Calculated properties

compound & space group & functional & remark & computed lowest direct band-gap energy E_dir [eV] \\
\hline
orthorhombic Cd2HgTe3 & Imm2 & DFT (PBE) & doubtful: the gap is so narrow that the bands may be crossed or inverted & 0.068 \\